Computed values

Within DFT-r2SCAN, SrRh$_3$Si$_2$ (space group Imma, orthorhombic) is found to have a reflectance (450 nm) of 46 %, a reflectance (550 nm) of 51 %, a reflectance (633 nm) of 51 % and a reflectance (650 nm) of 53 %.